Compound; Space group; Case; Method; Remark; Result
Ba4OP2; Cmce; biaxially strained by +1% in the (001) plane, cell otherwise fixed; DFT (PBEsol); doubtful; "average electronic part of the relative permittivity 8.374; static refractive index n(0) averaged over directions 2.894"
titanium tantalum silicide (TiTa3Si2); Fmm2; ε_biax = +0.5% in the (001) plane; PET-OMat-S (machine-learned potential); -; atomic volume 16.1 Å3/atom